First-principles data

Crystal	Symmetry	Theory	Superconducting temperature by anisotropic Eliashberg theory [K]
BaIrIn2	Cmcm	anisotropic Eliashberg theory in PBEsol	0.2
TlSe	Fm3̄m	anisotropic Eliashberg theory in PBEsol	6.2
ThHg	P4/mmm	anisotropic Eliashberg theory in PBEsol	0.4
B2 RuAl	Pm3̄m	anisotropic Eliashberg theory in PBEsol	0.2
YMgTl₂	Fm3̄m	anisotropic Eliashberg theory in PBEsol	2.7
Ti₂CO	R3̄m	anisotropic Eliashberg theory in PBEsol	1.0
Li2MoAgB4	P-6m2	anisotropic Eliashberg theory in PBEsol	1.8
AcNi	P63/mmc	anisotropic Eliashberg theory in PBEsol	0.6